Computed values

formula & symmetry & system & functional & result \\
\hline
wurtzite GaN & P63mc & interstitial W, charge +2, spin 1, about Cs symmetry & PBEsol on HSE06 geometries & net spin on all the Ga atoms 0.20 electrons; net spin on all the N atoms 0.48 electrons; net spin on all the W atoms 1.32 electrons \\
β-Ga2O3 & C2/m & In on Ga's site next to a vacancy of Ga, charge -1, spin 1, on the Ga site with 4 O at a mean 1.84 Å and the Ga site with 6 O at a mean 2.00 Å, about Cs symmetry & DD-PBE0 on HSE06 geometries & net spin on all the Ga atoms -0.03 electrons; net spin on all the In atoms 0.00 electrons; net spin on all the O atoms 2.03 electrons \\